| compound | symmetry | system | method | result |
|---|---|---|---|---|
| Ga2PSb(100) | No. 31 | 4.1 Å thick film | PBE | average distance from each atom to its closest neighbor 2.399 Å; extent of the slab's atomic coordinates along the surface normal 2.962 Å; minimum atomic pair distance r_min 2.314 Å |
| Hg2Zn2SeSTe2 | No. 6 | - | PBE | formation energy -0.3 eV atom⁻¹ |